Crystal, Symmetry, Case, Functional, Strain component in the direction normal to (001) [%]
tetragonal Ga2Hf3, "P4/mbm, tetragonal", +3% biaxial strain in the (001) plane, r2SCAN meta-GGA, -4.990
Hf2Ti2IrCu, P4/mmm, -2.4% biaxial strain in the (001) plane, r2SCAN meta-GGA, 2.916
tetragonal InMgPd8Pt2Ge2, "I4/mmm, tetragonal", +2.4% biaxial strain in the (001) plane, r2SCAN meta-GGA, -3.117
tetragonal Fe3Ta2Zr, "P4/mmm, tetragonal", -1.2% biaxial strain in the (001) plane, DFT (PBEsol), 1.238
tetragonal HfCdF6, "P4/mmm, tetragonal", -0.75% biaxial strain in the (001) plane, r2SCAN meta-GGA, 0.160
tetragonal In4SbSe3, "I4/mmm, tetragonal", +0.5% biaxial strain in the (001) plane, r2SCAN meta-GGA, -0.369
V5Se4, I4/m, +0.75% biaxial strain in the (001) plane, r2SCAN meta-GGA, -0.540
tetragonal dizinc titanate, -, +1.5% biaxial strain in the (001) plane, HSE06 hybrid DFT, -1.896
tetragonal MoTa7, "P4/mmm, tetragonal", -1% biaxial strain in the (001) plane, r2SCAN meta-GGA, 1.137
tetragonal Al6CuCoPt4, "I4/mmm, tetragonal", -0.5% biaxial strain in the (001) plane, r2SCAN meta-GGA, 0.777
tetragonal TlGaFe6, "P4/mmm, tetragonal", -1.5% biaxial strain in the (001) plane, DFT (PBEsol), 2.213
tetragonal Co4SrBaP8, "P4/mmm, tetragonal", +2% biaxial strain in the (001) plane, r2SCAN meta-GGA, -1.302
BaCdPt, P4/nmm, +2.4% biaxial strain in the (001) plane, r2SCAN meta-GGA, -3.142
EuNiSn3, I4mm, -1.6% biaxial strain in the (001) plane, DFT (PBEsol), 1.501
SbOBr, P4/nmm, +4.5% biaxial strain in the (001) plane, HSE06+D3, -5.448
tetragonal Lu5Se4S, "I4/mmm, tetragonal", -2% biaxial strain in the (001) plane, r2SCAN meta-GGA, 1.801
tetragonal Ni5Fe, "P4/mmm, tetragonal", +1% biaxial strain in the (001) plane, DFT (PBEsol), -1.099
Ca2Pd3AgGa4, P-4m2, +1% biaxial strain in the (001) plane, r2SCAN meta-GGA, -1.543
Sn2TiO4, P42/mbc, +4.5% biaxial strain in the (001) plane, r2SCAN meta-GGA, -1.391
scheelite-type barium tungsten oxide, -, -2.25% biaxial strain in the (001) plane, r2SCAN meta-GGA, 2.441
tetragonal InVHf2, "P4/mmm, tetragonal", -0.5% biaxial strain in the (001) plane, r2SCAN meta-GGA, 0.653
tetragonal AlPt12Fe3, "P4/mmm, tetragonal", +1.5% biaxial strain in the (001) plane, DFT (PBEsol), -1.792
tetragonal CdSiN2, "I-42d, tetragonal", +1.2% biaxial strain in the (001) plane, HSE06 hybrid DFT, -1.657
chalcopyrite silver gallium ditelluride, -, +1% biaxial strain in the (001) plane, HSE06 hybrid DFT, -1.286
tetragonal ZrBi2Ag2O4Se2, "I4/mmm, tetragonal", -0.75% biaxial strain in the (001) plane, r2SCAN meta-GGA, 0.585
tetragonal Ag2LiPt5, "I4/mmm, tetragonal", -3% biaxial strain in the (001) plane, r2SCAN meta-GGA, 3.561
tetragonal Ga2CuAuLa, "P4/nmm, tetragonal", +1% biaxial strain in the (001) plane, r2SCAN meta-GGA, -1.069
tetragonal Ni3Fe2V, "P4/mmm, tetragonal", +1.6% biaxial strain in the (001) plane, DFT (PBEsol), -1.485
tetragonal CuRuCaSi2, "I-4m2, tetragonal", -1.5% biaxial strain in the (001) plane, r2SCAN meta-GGA, 1.519
tetragonal ZnAu3Y4, "P4/mmm, tetragonal", -1% biaxial strain in the (001) plane, r2SCAN meta-GGA, 0.968
tetragonal NiPtCo2, "P4/mmm, tetragonal", -1.6% biaxial strain in the (001) plane, DFT (PBEsol), 1.678
ScAg5As, P4/mmm, +1% biaxial strain in the (001) plane, r2SCAN meta-GGA, -1.472